Y3Ag2Hg3 in P-62m, no. 189 by r2SCAN+rVV10 -> net magnetic moment μ 0.00 μB/atom
MgAl2Cl6 in R-3, no. 148 by r2SCAN -> ΔHf -1.72 eV atom⁻¹
Na3V5O14 in P31m, no. 157 by r2SCAN -> atomic volume 14.0 Å³/atom
diniobium nitride in Pnnm, no. 58 by r2SCAN -> atomic volume 13.5 Å³/atom
tin telluride in Pm-3m, no. 221 by r2SCAN+rVV10 -> net magnetic moment μ 0.00 μB/atom
tripotassium sodium disulfate in P-3m1, no. 164 by r2SCAN, of the electrons alone, at long wavelengths -> optical anisotropy Δn 0.015, refractive index 1.517; vs lab value: size of the birefringence 0.006 (glaserite), refractive index 1.498 (aphthitalite, at 589 nm, along c)
gold(I) chloride in P4_2/ncm, no. 138 by r2SCAN -> electron density-of-states effective mass 1.36 m_e, minimum directional electron effective mass 1.08 m_e, electron effective mass in the heaviest direction 1.46 m_e, splitting between the lowest and next conduction bands at the conduction band minimum 1.20 eV, density of states effective mass of holes mdh 3.67 m_e, hole effective mass in the lightest direction 0.50 m_e
ThHg3 in P6_3/mmc, no. 194 by phonons alone in PBEsol, at 300 K -> electron MFP at 300 K 6.3 nm
Li2CoRhO4 in P2/m by PBEsol -> wavenumber of the strongest IR band 520 cm^-1, integrated molar absorption coefficient of the strongest IR line 1026 km/mol per formula unit, ΣI_IR/V (all modes) 70.44 km/mol per Å³, ratio of strongest-line to total infrared intensity (I_max/I_tot) 21 %, highest zone-centre vibrational wavenumber excluding the longitudinal-optical (LO) shift 568 cm^-1
CaY2C6 in C2/m, no. 12 by PBEsol -> calculated density 3.86 g/cc, density of states at the Fermi level 0.20 per eV per atom
KCuS in Cmcm by r2SCAN -> ΔHf -0.84 eV atom⁻¹
MgIr2Ge in Fm-3m, no. 225 by r2SCAN -> calculated density 14.17 g/cc, energy relative to competing phases 79 meV per atom, E_coh 5.31 eV atom⁻¹, density of states at the Fermi level 0.26 per eV per atom
Sr2SiSe4 in P2_1, no. 4 by r2SCAN+rVV10 -> net magnetic moment μ 0.00 μB/atom
calomel (mercurous chloride) by the Wannier-Mott model (on r2SCAN's masses and permittivity) -> Wannier-Mott exciton radius 2.7 angstrom, exciton binding energy Eb (Wannier–Mott model) 0.568 eV
Ca3Co(CN)3 in P6_3/m, no. 176 by r2SCAN -> calculated density 2.81 g/cc, energy relative to competing phases -16 meV per atom, E_coh 5.54 eV atom⁻¹
Ni3Si7P10 in P1, no. 1, nonmagnetic calculation by r2SCAN -> calculated electronic band gap 0.00 eV